DFT results

crystal & case & method & remark & ΔBE(Zr 3d5/2) vs. the substrate peak [eV] \\
\hline
clean monoclinic ZrO$_2$($\bar{1}$11) surface & surface Zr atom (bonded to 6 O, and to N of the adsorbate; 0.8 Å below the adsorbate-free surface's top heavy atom; one of 2 alike) beside intact adsorbed Zr(NEtMe)4, coverage 0.75 × 10¹⁴ cm⁻² & HSE06 ΔSCF on r²SCAN+rVV10 geometries & its lab check passed, but had no case like this; less sure for a transition metal in a compound & -0.30 \\